{"compound": "cubic tantalum", "space_group": "Im-3m, #229", "system": "scandium on the tantalum sublattice at the γ_us configuration for (110) slip by 1/2[1-11]", "method": "RPBE on r2SCAN geometries", "remark": "not checked against measurements", "segregation energy at the site closest to the fault plane (negative = bound) [eV]": -0.274}